Computed values

LiSr7GdMg7O16 [Pm] by r2SCAN meta-GGA => energy of formation -2.9 eV/atom
bismuth sulfate [C2/c, no. 15] by r2SCAN meta-GGA => shear modulus 28 GPa, Young's modulus 69 GPa
ZnBa$_{4}$O [P4/nmm, no. 129], (112)-oriented surface by r2SCAN meta-GGA => work function 2.4 eV
In$_{9}$Ni$_{4}$Nd$_{11}$ [Cmmm, no. 65], (110)-oriented surface, nonmagnetic calculation by r2SCAN meta-GGA => work function 3.1 eV
vanadium pentafluoride [P$\bar{4}$, no. 81] by r2SCAN+rVV10 => density 2.14 g/cm³, energy above competing phases 25 meV/atom, cohesive energy 4.49 eV/atom
BiTeSe [C2/m, no. 12], gap: HSE06, wavelength: 589, thickness: 500 by r2SCAN with spin-orbit coupling, by independent particles and with the shift to HSE06's gap => spread of the onset of absorption between polarisations with spin-orbit coupling 0.20 eV, absorption coefficient at 589 nm with spin-orbit coupling 31.06 per μm, limiting solar efficiency of a film 500 nm thick with spin-orbit coupling 15.6 %, electronic permittivity by independent particles with spin-orbit coupling 21.77
HfCu$_{3}$LiS$_{4}$ [P$\bar{4}$3m, no. 215] by r2SCAN meta-GGA => bulk modulus 53 GPa
CdBaSiTe$_{4}$ [P4/nbm, no. 125] by r2SCAN+rVV10 => bulk modulus 22 GPa
SnSb$_{2}$Te [R3m, no. 160] by r2SCAN+rVV10 => shear modulus 23 GPa, Young's modulus 56 GPa
Ac4Co3MoO12 [P21/c] by r2SCAN+U => volume 13 Å³/atom
Ba$_{2}$Mo$_{2}$O$_{5}$HF$_{7}$ [P1, no. 1] by r2SCAN meta-GGA => shear modulus 24 GPa, Young's modulus 60 GPa
Y4C5 [Pbam], (100) surface by r2SCAN+rVV10 => surface energy 1.6 J/m2
SrNb2O6 [Amm2], (100) surface, slab: large by the study of adsorption in HSE06+D4 (starting from r2SCAN's structures) => adsorption energy of H2O by HSE06+D4 -1.58 eV, adsorption energy of NH3 by HSE06+D4 -1.88 eV, adsorption energy of H2O less that of NH3 by HSE06+D4 0.30 eV
Ti$_{4}$GdC$_{2}$O$_{4}$ [Cmc2$_{1}$, no. 36], (130)-oriented surface by r2SCAN meta-GGA => surface energy 1.3 J/m2
WCrO$_{6}$ [P2$_{1}$/c, no. 14] by HSE06 hybrid DFT => theoretical band gap 3.4 eV
Ba2PtSe [R-3m] by r2SCAN meta-GGA => energy of formation -1.6 eV/atom
Bi$_{3}$ZnTi$_{2}$ [P$\bar{4}$m2, no. 115] by r2SCAN meta-GGA => density 9.80 g/cm³, energy above competing phases 99 meV/atom, cohesive energy 3.04 eV/atom, states at Fermi level 0.52 per eV per atom
Sn$_{4}$Ga$_{20}$PdO$_{40}$ [C2/m, no. 12], (20$\bar{1}$)-oriented surface by r2SCAN meta-GGA => surface energy 0.8 J/m2
barium aluminate [P6$_{3}$/mcm, no. 193] by r2SCAN meta-GGA => electronic permittivity by r2SCAN 2.93
diniobium carbide [Pbcn, no. 60] by r2SCAN meta-GGA => density 7.80 g/cm³, energy above competing phases 17 meV/atom, cohesive energy 7.40 eV/atom, states at Fermi level 0.38 per eV per atom; vs lab value: Nb2C (Fe2N type, P63/mmc): density = 7800 kg/m³; Nb2C (hexagonal, P63/mmc): cohesive energy = 8.1 eV per atom (atomization energy from thermochemical data at 298 K)
InLaSe [P4/nmm, no. 129], (001)-oriented surface by r2SCAN+rVV10 => work function 4.1 eV
Co$_{5}$Mn$_{2}$Si$_{12}$ [P4/mmm, no. 123] by r2SCAN meta-GGA => volume 12 Å³/atom
ZrCe$_{3}$O$_{8}$ [Pm$\bar{3}$m, no. 221] by HSE06 hybrid DFT => theoretical least direct gap 3.58 eV
Cs$_{9}$SbTe$_{3}$ [P4/mmm, no. 123] by r2SCAN+rVV10 => energy of formation -1.0 eV/atom